compound	system	theory	remark	result
amorphous InGaZnO4	O atom (neighbours Zn at 1.95 Å (which has 5 O), In at 2.07 Å (5 O), In at 2.08 Å (6 O)), defect-free, quenched sample 7, 1 eV broadening, energy scale calibrated to ZnO's measured peak	r2SCAN with a full core hole	such values missed their lab check; a learned potential made the glass	leading-edge position of the O K-edge XAS at σ_abs = 0.25 Mb 531.11 eV; centre of gravity of the oxygen K-edge X-ray absorption spectrum over 528–548 eV 538.30 eV; energy of the 1st of 5 peaks in the oxygen K-edge X-ray absorption spectrum 533.3 eV; absorption peak position E_peak at the O K edge (peak 2 of 5) 534.9 eV; photon energy at the 3rd of 5 O K-edge absorption maxima 538.6 eV; location of the 4th of 5 maxima in the O K-edge absorption cross-section 540.9 eV
a-InGaZnO (In:Ga:Zn = 1:1:2)	O atom (of a hydroxyl; neighbours Ga at 1.97 Å (which has 5 O), Zn at 2.10 Å (4 O), Zn at 2.21 Å (4 O); H at 0.971 Å; 0.97 Å from the defect) at interstitial H (charge +1; as a hydroxyl; nearest metals Ga at 2.3 Å, Zn at 2.4 Å, Zn at 2.5 Å, Zn at 2.6 Å and In at 3.1 Å), broadened by 1 eV, energy scale aligned to the experimental peak of ZnO	r2SCAN with a full core hole	such values missed their lab check; a learned potential made the glass	leading-edge position of the O K-edge XAS at σ_abs = 0.25 Mb 533.56 eV; centre of gravity of the oxygen K-edge X-ray absorption spectrum over 528–548 eV 539.19 eV; energy of the 1st of 3 peaks in the oxygen K-edge X-ray absorption spectrum 535.4 eV; absorption peak position E_peak at the O K edge (peak 2 of 3) 539.0 eV; photon energy at the 3rd of 3 O K-edge absorption maxima 542.3 eV